Crystal & System & Theory & Remark & Energy at the top of the reaction barrier, taking the isolated uncharged passivated site plus HF in vacuum as zero [eV] \\
\hline
Ga DB backed by three N atoms near the interface of Si$_{3}$N$_{4}$ with the polar faces of Al$_{0.25}$Ga$_{0.75}$N & 0.6 Å into the Al0.25Ga0.75N from interface 1, the metal face, (0001), of Al0.25Ga0.75N against Si3N4, total charge 0, reaction: Ga-H + HF → Ga-F + H2 & HISS & one path at one site in one model; the bonds that change differ from those named; a doubtful saddle; no saddle lies above both ends; not checked against measurements & 2.03 \\